r²SCAN predicts that the (100) face of YPd5Ga2 (space group I4/mmm, #139) has a workfunction of 4.24 eV.

r²SCAN gives the (20-1) face of CoGaGe (space group P2_1/m, #11) (NM calculation) a workfunction of 4.76 eV.